[LDA] perovskite CaTiO3 with 1 Al for Ti and 1 Ta for Ti in 8 formula units, lowest arrangement found, stress-free, space group P-1, pseudocubic axes a ≤ b ≤ c, single domain at 0 K and fixed strain (remark: the same calculation in r2SCAN+rVV10 missed its lab check; r2SCAN+rVV10 overestimates undoped CaTiO3's permittivity): dielectric constant along c between fields of ±1 MV/cm = 96.2, electric-field-induced polarisation in the c direction at 1 MV/cm = 8.43 μC/cm², c-axis energy storage density (ESD) at 1 MV/cm = 3.85 J/cm³
[LDA] defective SrTiO3 in the perovskite structure with 1 O vacancy and 2 Ti-site Y per 4 f.u., lowest arrangement found, stress-free, space group Pm, pseudocubic axes a ≤ b ≤ c, single domain at 0 K and fixed strain (remark: the same calculation in r2SCAN+rVV10 missed its lab check; omits the quantum motion that keeps real SrTiO3 non-polar): dielectric constant along a between fields of ±1 MV/cm = 23.2, field-induced polarization along a at 1 MV/cm (stiffer sense) = 1.96 μC/cm², capacitive energy density at an a-axis electric field of 1 MV/cm with the stiffer polarity = 0.98 J/cm³, field-induced polarization along a at 1 MV/cm (softer sense) = 1.97 μC/cm², capacitive energy density at an a-axis electric field of 1 MV/cm with the softer polarity = 0.98 J/cm³